Computed values

With DFT (LDA), we obtain for PbHgSTe [R3m] a lattice constant a of 4.751 angstrom and a unit cell dimension c of 18.33 angstrom.
Calculations on ordered CdS₀.₇₅Se₀.₂₅ [P3m1] with DFT-PBEsol yield a lattice constant a of 4.174 angstrom and a unit cell dimension c of 13.62 angstrom.
With DFT-PBE, we obtain for the point defect Al_Si in SiGe₂N₄ [P2₁/m] (1/4 substitution) a lattice constant a of 7.991 angstrom, a b of 3.060 angstrom, a unit cell dimension c of 8.033 angstrom, a ⟨dNN⟩ (dopant site, 4-fold coordination) of 1.856 angstrom and a change in average atomic volume of 1.744 %.
Calculations on intermetallic NiCuAl₃ [P3m1] with DFT-PBEsol yield a lattice constant a of 4.062 angstrom, a unit cell dimension c of 4.885 angstrom, a D_calc of 4.833 g/cm³, a mean nearest-neighbour (NN) spacing of 2.425 angstrom and a shortest nearest-neighbor distance of 2.406 angstrom.
With DFT-r2SCAN, we obtain for ordered Ba₀.₅Sr₀.₅Si₂ [C222₁] a lattice constant a of 9.356 angstrom, a b of 9.433 angstrom, a unit cell dimension c of 6.637 angstrom, a D_calc of 3.824 g/cm³, a mean nearest-neighbour (NN) spacing of 2.709 angstrom and a shortest nearest-neighbor distance of 2.400 angstrom.
Calculations on the hafnium tungsten nitride HfWN₂ [P6̄] with DFT-PBE yield a lattice constant a of 5.253 angstrom, a unit cell dimension c of 5.856 angstrom, a D_calc of 13.89 g/cm³, a mean nearest-neighbour (NN) spacing of 2.101 angstrom and an average distance d_avg from W to the 3 nearest atoms of 2.097 angstrom.
Calculations on intermetallic TaMoCo₆ [P4/mmm] with DFT-PBE yield a lattice constant a of 3.609 angstrom and a unit cell dimension c of 7.222 angstrom.
With PBE+D3(BJ), we obtain for the tantalum molybdenum selenide TaMoSe₄ [P6̄m2] a lattice constant a of 3.354 angstrom and a unit cell dimension c of 12.65 angstrom.
Calculations on Hg substituting for In in InAlPAs [R3m] (1 in 7) with DFT-PBEsol yield a lattice constant a of 4.076 angstrom, a unit cell dimension c of 20.04 angstrom, a ⟨dNN⟩ (dopant site, 4-fold coordination) of 2.545 angstrom and a change in average atomic volume of -0.154 %.
With DFT-PBEsol, we obtain for the point defect Ag_Ge in argutite (germanium dioxide) (1/8 substitution) a lattice constant a of 4.463 angstrom, a unit cell dimension c of 2.928 angstrom, a ⟨dNN⟩ (dopant site, 6-fold coordination) of 2.024 angstrom and a change in average atomic volume of 3.126 %.
Calculations on SnSSe [P2₁/m] with PBE+D3(BJ) yield a lattice constant a of 8.792 angstrom, a b of 3.750 angstrom, a unit cell dimension c of 8.798 angstrom, a D_calc of 5.281 g/cm³, a mean nearest-neighbour (NN) spacing of 2.625 angstrom and a β angle of the conventional unit cell of 95.04 degrees.
With DFT-PBEsol, we obtain for the aluminum vanadium carbide AlVC₂ [R3m] a lattice constant a of 3.253 angstrom, a unit cell dimension c of 15.32 angstrom, a D_calc of 3.618 g/cm³, a mean nearest-neighbour (NN) spacing of 1.892 angstrom and a shortest nearest-neighbor distance of 1.807 angstrom.
Calculations on the point defect Zn_Ga in L12 Fe₃Ga (x_Zn = 12.5%) with DFT-PBEsol yield a lattice constant a of 3.597 angstrom, a ⟨dNN⟩ (dopant site, 12-fold coordination) of 2.540 angstrom and a change in average atomic volume of -0.131 %.
Calculations on the point defect Ge_P (next to 1 Si and 3 Zn) in zinc silicon phosphide (ZnSiP₂) [R3m] (1/14 substitution) with DFT-PBEsol yield a lattice constant a of 3.768 angstrom, a unit cell dimension c of 18.60 angstrom, a ⟨dNN⟩ (dopant site, 4-fold coordination) of 2.341 angstrom and a change in average atomic volume of 0.748 %.
Calculations on the point defect F_O (next to 2 Nb) in barium zirconium niobium oxide Ba₂ZrNbO₆ [P4/mmm] (1/24 substitution) with DFT-PBE yield a lattice constant a of 4.191 angstrom, a unit cell dimension c of 8.351 angstrom, a ⟨dNN⟩ (dopant site, 2-fold coordination) of 2.237 angstrom and a change in average atomic volume of 0.744 %.
Calculations on B substituting for N in Hf3CN2 [P-3m1] (25% B) with DFT-PBEsol yield a lattice constant a of 3.232 angstrom, a unit cell dimension c of 7.960 angstrom, a ⟨dNN⟩ (dopant site, 6-fold coordination) of 2.343 angstrom and a change in average atomic volume of 3.129 %.